{"compound": "polar orthorhombic (Pca21) Hf0.5Zr0.5O2 with Dy on 18.8% of the cation sites and compensating vacancies on 4.69% of the O sites", "system": "stress-free, one quasi-random Hf13Zr13Dy6O61 cell, single domain, axis 1 the long one and 3 along the polarization as counted from fluorite", "method": "HSE06", "remark": "not checked against measurements; the polar phase is strongly distorted; a more distorted form of the stress-free polar phase is lower; uncertain, as one strain is very soft; functionals disagree widely", "d33 [pm/V]": -0.3}